Calculated properties

| Compound | System | Functional | Surface distortion energy [eV] | Molecular deformation energy on adsorption [eV] | Adsorbate-surface interaction energy E_int at the adsorbed geometry [eV] | Nonlocal dispersion component of E_ads [eV] | Change in zero-point vibrational energy on adsorption [eV] | Highest harmonic ν̃ of the adsorbate [cm⁻¹] |
|---|---|---|---|---|---|---|---|---|
| BCl3 adsorbed on β-Si3N4(0001) with 6.0 NH2 and 6.0 NH per nm² | coverage 0.67 per nm², intact | r2SCAN+rVV10 | 0.70 | 1.55 | -3.92 | -0.34 | 0.03 | 989 |